Calculated properties

When a neighbouring Hf_Mo + O_S defect pair in a free-standing 2H-MoS$_{2}$ monolayer is calculated with rev-vdW-DF2 (remark: not checked against measurements), the binding energy of the complex (positive = bound) for neutral defects is 0.59 eV.

When Mo on Si's site paired with one Si vacancy in MoSi2 (I4/mmm) is calculated with r²SCAN (remark: not checked against measurements; uses lower magnetic states in which it wasn't relaxed; may not be converged with the cell's size), the binding energy of the complex (positive = bound) for Si vacancy and Mo on Si's site is 1.99 eV.

When a neighbouring Hf_W + O_Se defect pair in a free-standing 2H-WSe$_{2}$ monolayer is calculated with r2SCAN+rVV10 (remark: not checked against measurements), the binding energy of the complex (positive = bound) for neutral defects is 0.48 eV.